Simulation summary

RuCo$_7$Ni$_4$ (P3m1, no. 156), Ag replacing Ni (AgNi) (site 4 of 4), 8.33% Ag-doped | GGA-PBEsol | density of states within about 0.4 eV of the Fermi level 1.119 states/eV per atom | spin polarisation near the Fermi level -47.34 % | net spin moment of the cell 39.03 μB | largest spin moment on one atom 1.689 μB
RuRh$_3$ (Pm-3m, no. 221) | r²SCAN | formation energy 0.04 eV/atom
MoSSe (R3m, no. 160), ultrathin sheet, thickness of 2 layers | optB88-vdW | mean electron effective mass 0.53 m_e
diplatinum silicide (P31m, no. 157) | rev-vdW-DF2 | density of states within about 0.4 eV of the Fermi level 0.194 states/eV per atom
AuAgIn (P3m1, no. 156), neutral Au-site vacancy (VAu) (site 2 of 4), 48-atom supercell | r2SCAN+SOC (remark: doubtful) | density of states within about 0.4 eV of the Fermi level 0.282 states/eV per atom
Hf$_3$Zr$_2$Ge$_3$ (P6$_3$/mcm, no. 193), Ta replacing Zr (TaZr), substituted fraction x = 1/8 | optB86b-vdW (remark: doubtful: it includes the strain energy of another functional's geometry) | substitution energy 0.60 eV
Y$_2$VAsO$_8$ (I-4m2, no. 119), neutral O self-interstitial (O$_{\mathrm{i}}$), 36-atom supercell, referenced to the pure elements | vdW-DF-cx (remark: doubtful: it includes the strain energy of another functional's geometry) | formation energy 0.92 eV
B$_3$As$_2$Sb (I-4m2, no. 119), S replacing As (SAs), substituted fraction x = 1/10 | r²SCAN | lattice constant a 3.486 Å | lattice constant c 14.81 Å | mean distance from the doped site to its 4 nearest neighbours 2.050 Å | change in volume per atom -0.991 %
BaMg$_5$Ga$_2$ (Immm, no. 71), neutral Mg-site vacancy (VMg) (9-fold site), 32-atom supercell, referenced to the pure elements | vdW-DF-cx (remark: doubtful: it includes the strain energy of another functional's geometry) | formation energy 1.39 eV
Nb4Pt5Sn5 (I-4), neutral Nb-on-Sn antisite (4-fold site), 28-atom cell | r²SCAN | mean outward shift of the defect site's first shell of neighbours -0.109 Å | largest shift of a host atom 0.157 Å
tetragonal ordered K₀.₂₅Rb₀.₇₅Cl₂F (I4/mmm, no. 139) | r²SCAN | energy of mixing from RbCl2F and KCl2F in the P4/mmm structure 1.080 meV/atom
MnHgSe$_2$(11-20) slab (R-3m, no. 166), slab thickness = 5.0 Å | HSE | calculated band gap 0.00 eV
SrGeN$_2$ (P2$_1$/c, no. 14) | PET-MAD-S 1.6 (machine-learned potential) | lowest optical phonon at the zone centre (negative if imaginary) 80.08 cm⁻¹
C11b Cr$_2$Al, Rh replacing Cr (RhCr), substituted fraction x = 1/18 | HSE | density of states within about 0.4 eV of the Fermi level 0.432 states/eV per atom
Fe$_2$Co$_5$Ni$_3$ (P3m1, no. 156), Mn replacing Fe (MnFe) (next to 3 Co, 6 Fe and 3 Ni), 16.7% Mn-doped | PBEsol+DMFT | largest lasting moment of a d shell in the paramagnet 1.248 μB | largest instantaneous moment of a d shell 2.419 μB
V3NiO8 (C2) | GGA-PBEsol | lattice constant a 8.166 Å | lattice constant b 8.212 Å | lattice constant c 7.602 Å
CaMg$_5$Cu$_2$(100) slab (Immm, no. 71), slab thickness = 10.2 Å | r²SCAN | work function 3.52 eV
KTlCl$_4$(101) slab (I4$_1$/a, no. 88), slab thickness = 12.6 Å | PET-OMAD-S (machine-learned potential) | surface energy 0.10 J/m2
In5P4Sb (Imm2) | HSE | lattice constant a 4.257 Å | lattice constant b 21.32 Å | lattice constant c 6.016 Å | density 4.986 g/cm³ | mean distance to the nearest neighbour 2.579 Å | shortest distance between two atoms 2.551 Å
Sr$_3$Ag$_8$Sn (Cm, no. 8), neutral Ag-site vacancy (VAg) (site 1 of 4), 36-atom supercell, referenced to the pure elements | r²SCAN | formation energy 0.12 eV
CsClF6 (R-3), (11-20) surface, 3.9 Å film | HSE | surface energy 0.07 J/m2
Y$_4$InSeS$_2$ (I-4m2, no. 119) | r2SCAN+D3(BJ) | formation energy -1.84 eV/atom
Ti$_3$MoWRh (I4/mmm, no. 139) | PET-OMat-S (machine-learned potential) | bulk modulus 179 GPa
PtAu(10-10) slab (P6$_3$/mmc, no. 194), slab thickness = 7.3 Å | GGA-PBEsol (remark: doubtful) | density of states within about 0.4 eV of the Fermi level 0.847 states/eV per atom
RhPtNiGa (F-43m), (110) surface, 4.2 Å film | GGA-PBEsol | density of states within about 0.2 eV of the Fermi level 1.351 states/eV per atom | spin polarisation near the Fermi level -48.44 % | largest spin moment on one atom 0.677 μB
Hf$_2$NbSb (P4/mmm, no. 123), Ta replacing Nb (TaNb), substituted fraction x = 1/8 | r2SCAN+SOC | substitution energy 0.24 eV
In4AlPSb4 (Cm), Cd substituting for In (site 2 of 4), 1 in 12 | GAM (remark: doubtful) | substitution energy 0.35 eV
ordered In$_{0.6}$Ga$_{0.4}$As(100) slab (C2, no. 5), slab thickness = 14.0 Å | r2SCAN+D3(BJ) | electron affinity 3.55 eV
MnNiCu$_2$(100) slab (I-4m2, no. 119), slab thickness = 3.6 Å | GGA-PBEsol | work function 4.49 eV
SrCa$_2$Ga$_2$(100) slab (I4/mmm, no. 139), slab thickness = 14.5 Å | vdW-DF | calculated band gap 0.00 eV
minium (trilead tetraoxide) | WC (remark: doubtful: it includes the strain energy of another functional's geometry) | formation energy -1.01 eV/atom; vs expt.: formation enthalpy = -718.4 kJ/mol (298.15 K)
CsPbAs(010) slab (R3m, no. 160), slab thickness = 15.3 Å | HISS | calculated smallest direct gap 1.063 eV